Calculated properties

interstitial H in amorphous InGaZnO4 of low density (5.53 g/cm³), mean over samples by HSE06 (relaxed in HSE06) (remark: a learned potential made the glass; the activation energy is too high, to judge by measurements) => effective long-range hopping barrier with the deepest site as energy zero, charge +1 1.39 eV
O-site vacancy in 1:3 In:Zn amorphous oxide (cation atomic ratio), 153-atom supercell, sample 5 by r²SCAN (remark: a learned potential made the glass; not checked against measurements) => effective long-range hopping barrier with the deepest site as energy zero, charge +2 1.07 eV
O-site vacancy in 1:2 In:Zn amorphous oxide (cation atomic ratio), 156-atom supercell, sample 4 by DD-PBE0 (remark: a learned potential made the glass; not checked against measurements) => effective long-range hopping barrier with the deepest site as energy zero, charge +2 1.10 eV
H interstitial defect in amorphous Ga₂O₃, 180-atom supercell, sample 7 by DD-PBE0 (remark: a learned potential made the glass; the activation energy is too high, to judge by measurements) => effective long-range hopping barrier with the deepest site as energy zero, charge +1 1.38 eV
oxygen vacancy (V_O) in amorphous indium gallium zinc oxide with In:Ga:Zn = 2:1:2, 161-atom supercell, sample 3 by HISS (remark: a learned potential made the glass; not checked against measurements) => effective long-range hopping barrier with the deepest site as energy zero, charge +2 1.55 eV
interstitial H in amorphous Ga-Zn oxide (Ga:Zn = 1:2), 156-atom sample no. 5 by HSE (remark: a learned potential made the glass; the activation energy is too high, to judge by measurements) => effective long-range hopping barrier with the deepest site as energy zero, charge +1 1.44 eV
H interstitial in amorphous In-Ga-O (In:Ga = 1:1), 180-atom supercell, sample 5 by HSE (remark: a learned potential made the glass; the activation energy is too high, to judge by measurements) => effective long-range hopping barrier with the deepest site as energy zero, charge +1 1.45 eV
interstitial H in amorphous In-Ga-Zn oxide (In:Ga:Zn = 1:3:6), 154-atom sample no. 8 by HSE06 (relaxed in HSE06) (remark: a learned potential made the glass; the activation energy is too high, to judge by measurements) => effective long-range hopping barrier with the deepest site as energy zero, charge +1 1.27 eV
interstitial H in amorphous In-Zn oxide (In:Zn = 1:5), 150-atom sample no. 5 by HSE06 (relaxed in HSE06) (remark: a learned potential made the glass; the activation energy is too high, to judge by measurements) => effective long-range hopping barrier with the deepest site as energy zero, charge +1 1.22 eV
oxygen vacancy (V_O) in amorphous indium gallium zinc oxide with In:Ga:Zn = 5:1:6, 162-atom supercell, sample 7 by HSE06 (relaxed in HSE06) (remark: a learned potential made the glass; not checked against measurements; the highest saddle's energy is only estimated; corrected for the glass's own relaxation) => effective long-range hopping barrier with the deepest site as energy zero, charge +2 1.29 eV
O-site vacancy in 5:1 In:Zn amorphous oxide (cation atomic ratio), 174-atom supercell, sample 5 by HSE06 (relaxed in HSE06) (remark: a learned potential made the glass; not checked against measurements; corrected for the glass's own relaxation) => effective long-range hopping barrier with the deepest site as energy zero, charge +2 1.07 eV
oxygen vacancy (V_O) in amorphous indium gallium zinc oxide with In:Ga:Zn = 3:2:1, sample mean by HISS (remark: a learned potential made the glass; not checked against measurements) => effective long-range hopping barrier with the deepest site as energy zero, charge +2 1.58 eV
H interstitial in amorphous In-Zn-O (In:Zn = 1:1), 162-atom supercell, sample 5 by HSE (remark: a learned potential made the glass; the activation energy is too high, to judge by measurements) => effective long-range hopping barrier with the deepest site as energy zero, charge +1 1.38 eV
H interstitial in amorphous In-Ga-O (In:Ga = 3:1), 180-atom supercell, sample 5 by HSE06 (relaxed in HSE06) (remark: a learned potential made the glass; the activation energy is too high, to judge by measurements; the highest saddle's energy is only estimated) => effective long-range hopping barrier with the deepest site as energy zero, charge +1 1.59 eV
an O vacancy in amorphous In-Ga-Zn oxide (In:Ga:Zn = 1:3:2), 168-atom sample no. 7 by HISS (remark: a learned potential made the glass; not checked against measurements) => effective long-range hopping barrier with the deepest site as energy zero, charge +2 1.47 eV
oxygen vacancy (V_O) in amorphous indium gallium zinc oxide with In:Ga:Zn = 1:4:1, 174-atom supercell, sample 3 by HSE (remark: a learned potential made the glass; not checked against measurements) => effective long-range hopping barrier with the deepest site as energy zero, charge +2 1.45 eV
O-site vacancy in 1:1 Ga:Zn amorphous oxide (cation atomic ratio), 162-atom supercell, sample 5 by DD-PBE0 (remark: a learned potential made the glass; not checked against measurements; the highest saddle's energy is only estimated; a lower path may be missing) => effective long-range hopping barrier with the deepest site as energy zero, charge +2 1.76 eV
an O vacancy in amorphous Ga-Zn oxide (Ga:Zn = 5:1), 174-atom sample no. 1 by HISS (remark: a learned potential made the glass; not checked against measurements; corrected for the glass's own relaxation; a lower path may be missing) => effective long-range hopping barrier with the deepest site as energy zero, charge +2 2.18 eV
H interstitial in amorphous In-Ga-O (In:Ga = 1:2), 180-atom supercell, sample 4 by HISS (remark: a learned potential made the glass; the activation energy is too high, to judge by measurements) => effective long-range hopping barrier with the deepest site as energy zero, charge +1 1.68 eV
interstitial H in a non-crystalline In-Ga-Zn mixed oxide (In:Ga:Zn = 10:1:1 by moles of metal), sample mean by HSE06 (relaxed in HSE06) (remark: a learned potential made the glass; the activation energy is too high, to judge by measurements) => effective long-range hopping barrier with the deepest site as energy zero, charge +1 1.51 eV
interstitial H in amorphous In-Zn oxide (In:Zn = 2:1), 168-atom sample no. 3 by HSE06 (relaxed in HSE06) (remark: a learned potential made the glass; the activation energy is too high, to judge by measurements; the highest saddle's energy is only estimated) => effective long-range hopping barrier with the deepest site as energy zero, charge +1 1.76 eV
interstitial H in a non-crystalline In-Ga-Zn mixed oxide (In:Ga:Zn = 3:1:2 by moles of metal), 168-atom supercell, sample 3 by DD-PBE0 (remark: a learned potential made the glass; the activation energy is too high, to judge by measurements; corrected for the glass's own relaxation) => effective long-range hopping barrier with the deepest site as energy zero, charge +1 1.40 eV
interstitial H in a non-crystalline In-Ga-Zn mixed oxide (In:Ga:Zn = 2:3:1 by moles of metal), 174-atom supercell, sample 5 by HSE (remark: a learned potential made the glass; the activation energy is too high, to judge by measurements) => effective long-range hopping barrier with the deepest site as energy zero, charge +1 1.56 eV
interstitial H in amorphous In2O3, 180-atom sample no. 1 by HSE06 (relaxed in HSE06) (remark: a learned potential made the glass; the activation energy is too high, to judge by measurements) => effective long-range hopping barrier with the deepest site as energy zero, charge +1 1.19 eV